Calculated properties

## HfO2 (Pca21), interstitial Ti
DFT-r2SCAN results
nearest-neighbor Ti-O distance (charge state +4): 1.88 angstrom
nearest-neighbor Ti-O distance (charge state +3): 1.93 angstrom
nearest-neighbor Ti-O distance (charge state +2): 1.95 angstrom
nearest-neighbor Ti-O distance (charge state +1): 1.97 angstrom
nearest-neighbor Ti-O distance (charge state 0): 2.04 angstrom
nearest-neighbor Ti-O distance (charge state -2): 2.05 angstrom

## Si-I, defect pair of substitutional gallium and substitutional aluminum, charge -1, spin 1/2, about C3v symmetry, nucleus: Si with 4 Si at 2.35 to 2.36 Å, 3.71 Å from the atom with the most spin, mean of 3 alike
DFT-HSE06 results
remark: the isotropic part lacks core polarization
weakest principal silicon-29 hyperfine coupling: -16.2 MHz
middle principal silicon-29 HFC value by magnitude: -16.9 MHz
largest-magnitude principal component of A(²⁹Si): -28.6 MHz